Simulation summary

LAK on r2SCAN geometries run on amorphous In-Ga-O with In:Ga = 1:2, In atom (bonded to 7 O; to 6 O without the defect; 2.62 Å from the defect) at interstitial H (charge -1; as a hydroxyl; nearest metals Ga at 2.4 Å, In at 2.6 Å, Ga at 2.7 Å, Ga at 2.8 Å and Ga at 3.1 Å) (remark: such values missed their lab check, which had only other elements; a learned potential made the glass; metals trap two of the electrons, and in HSE06 such forms are almost never as stable as charge +1; includes a lasting rearrangement of the glass) finished: C_Q(¹¹⁵In) = -119 MHz
DD-PBE0 on HSE06 geometries run on monoclinic HfO2 in P2_1/c, Sr-Ta pair (SrHf–TaHf), charge 0, spin 1/2, about C1 symmetry, nucleus: Sr with 7 O at 2.32 to 2.47 Å, part of the defect, 2.37 Å from the atom with the most spin (remark: the isotropic part lacks core polarization) finished: isotropic ⁸⁷Sr hyperfine coupling constant = -16.6 MHz, dipolar hyperfine coupling constant T of ⁸⁷Sr (A∥ = a_iso + 2T) = -5.44 MHz
r2SCAN+rVV10 run on OH-terminated α-cristobalite SiO2(101) with 4.9 single Si-OH groups per nm², band of the Si-O stretch of OH bonded to Si (mixed with the motion of the slab's own bonds; 4 modes per cell) at the reacting site before the step Mg-O-H* + HfCl4 → Mg-O-HfCl3* + HCl (earlier: MgCp2 binds at O-H and loses Cp as CpH, then H2O replaces the grafted group's Cp with OH, releasing CpH), 1.6 nm² cell (remark: not checked against measurements; other bonds also changed, which the equation doesn't show) finished: IR intensity per cell with the field normal to the surface = 360 km/mol
r2SCAN+rVV10 run on Hf0.5Zr0.5O2 + 12.5 at.% Y (cation basis), orthorhombic Pbca, antipolar, with 3.12% of O sites empty to balance the dopant charge, clamped to the polar phase's (111) plane at +2% biaxial strain, in its own lowest orientation, one quasi-random Hf14Zr14Y4O62 cell finished: ECN of O = 3.4, average length of bonds to O = 2.155 Å
DFT-r2SCAN run on Ru in Fm-3m, under a constant hydrostatic pressure of 8 GPa, in tension along [111], other stresses relaxed, stress and strain counted from the hydrostatic state finished: relative change in volume ΔV/V0 under 1% tensile strain = 0.6 %, relative change in volume ΔV/V0 under 2.5% tensile strain = 1.6 %
LDA on r2SCAN+rVV10 geometries run on unsupported (111) nanosheet comprising 5 cationic layers of orthorhombic Pca21-Hf0.5Zr0.5O2, polar axis c, Hf and Zr in alternate planes, with 2 × (F⁻ added on the positive face and O replaced by F on the negative face) per 45 Å² cell (remark: not checked against measurements; includes the effect of the field from its faces' net charge) finished: surface excess energy per unit area, averaged over the top and bottom surfaces and referenced to the crystal and free HF and H2O at 0 K = 0.497 J/m^2, E − E_ref (ref.: bulk monoclinic P21/c with isolated HF and H2O at 0 K) = 184.0 meV per cation
r2SCAN+rVV10 run on adsorbate-free (1-102) surface of alpha-phase Al2O3, etch step *OH + *OH → *O + H2O(g) (H2O forming from OH and a neighbouring OH; once the site has reacted with 2 HCl), 1.22 nm² cell (remark: charges from the smooth valence density) finished: Bader charge on the reacting H in the TS = 0.67 e
HSE06//r2SCAN+rVV10 run on monolayer MoS2, after replacing 8.6 S per nm² by Cl, reaction S(surface) + HCl(g) + 1/2 H2(g) → Cl(surface) + H2S(g), 1.40 nm² cell (remark: not checked against measurements; a rebuilt layer, which a real surface needn't reach) finished: mean energy of reaction for raising the coverage from 5.7 per nm² to this value = 0.50 eV
DFT-HSE06 run on zinc blende GaAs in F-43m, S-vacancy pair (SAs–VGa), charge -1, spin 1/2, about Cs symmetry, nucleus: As with 4 Ga at 2.45 to 2.50 Å, 4.17 Å from the atom with the most spin, mean of 2 alike finished: ⁷⁵As nuclear quadrupole coupling constant = 15.5 MHz, quadrupole asymmetry parameter = 0.67, ∫(ρ↑ − ρ↓) dV over the atom's Voronoi cell = 0.041 electrons, local s-channel spin population (PAW-sphere projection) = 0.001 electrons, site-projected net spin of p character (PAW sphere) = 0.024 electrons
RPBE on r2SCAN geometries run on Si3N4, N PKA, β-Si3N4 structure, on a threefold axis, bonded to 3 Si, 182-atom cell at 0 K, kicked along [-0.96 1 -0.04 0.97], 15° from pointing at a bonded neighbour, on a line that passes 0.5 Å from the Si atom 1.7 Å ahead, one trajectory after a recoil of 42.8 eV (remark: not checked against measurements) finished: stored defect energy after relaxation = 8.27 eV
r2SCAN + T-matrix and Boltzmann transport run on β-Ga2O3 in C2/m, C on O's site, threefold (two tetrahedral Ga neighbors) O site, charge -1, 1 unpaired electron, no free-carrier scattering, 1e20 defects/cm³ (remark: this method missed its lab check on dopants that give free carriers; leaves out scattering by the defect's spin or reorientation) finished: average phonon-defect relaxation rate 1/τ at 1.5 THz, mass mismatch only = 0.0012 ns⁻¹, average phonon-defect relaxation rate 1/τ at 2 THz, mass mismatch only = 0.0041 ns⁻¹, average phonon-defect relaxation rate 1/τ at 3 THz, mass mismatch only = 0.019 ns⁻¹, average phonon-defect relaxation rate 1/τ at 4 THz, mass mismatch only = 0.074 ns⁻¹, average phonon-defect relaxation rate 1/τ at 6 THz, mass mismatch only = 2.5 ns⁻¹
r2SCAN+rVV10 run on a free-standing (010) film of 5 cation layers cut from monoclinic (P21/c) ZrO2, bare (remark: the same calculation in HSE06 missed its lab check; the k-mesh can miss a band edge) finished: IE from the bulk valence band edge (two-face mean) = 8.07 eV
BEEF-vdW on rescaled rev-vdW-DF2 geometries run on outward H diffusion at Mo(100), the most weakly bound atom of an adsorbed layer of 10.1 H atoms/nm² (8 per cell), with the others left on the surface, from its most stable site up to 2.15 Å deep to that on the surface (remark: not checked against measurements; the saddle leads to a state with another adatom moved) finished: overall activation energy (no ZPE) = 0.01 eV
PBEsol on rescaled r2SCAN geometries run on Mo2C in Pbcn, O interstitial (O_i), another low site, O next to 4 Mo and 3 C, 1.54 Å from the nearest ideal Mo site (remark: not checked against measurements; the lowest interstitial has a host atom off its site, which may take a high barrier to reach) finished: energy relative to r2SCAN's most stable site (O next to 4 Mo, host C displaced off the lattice sites), without zero-point energy = 0.12 eV
DFT-PBEsol run on NbSi2 in P6222, C40 structure, in tension along [10-10], other stresses relaxed (remark: not checked against measurements) finished: nominal tensile strain at the stress maximum = 16.4 %
r2SCAN on HSE06 geometries run on rutile SnO2, Ga-vacancy pair (GaSn–VO), charge +2, spin 1/2, about Cs symmetry, nucleus: Ga with 5 O at 1.84 to 2.19 Å, part of the defect, 2.19 Å from the atom with the most spin (remark: the isotropic part lacks core polarization; in a test radical the isotropic part was over 25% off the all-electron value) finished: gallium-69 contact hyperfine constant = -33.6 MHz, ⁶⁹Ga anisotropic hyperfine parameter b (A∥ = a + 2b) = -1.24 MHz
ωB97M-V/SMD//B3LYP-D4 run on first intermediate in the aqueous cleavage of the Si-O bond of Si(CH3)(OH)2-OSi(OH)3 (a cluster model of a low-k organosilicate) by HF with HCl, 3 further explicit waters, etchant at 1 mol/L, its parts already together, associative path; at this point: adduct finished: Si-O Wiberg bond order (bond to the leaving group) = 0.68, intrinsic atomic orbital partial charge on the central silicon atom = 1.83 e, IAO atomic charge on the departing O atom = -1.01 e, Wiberg index of the Si–F bond just formed = 0.46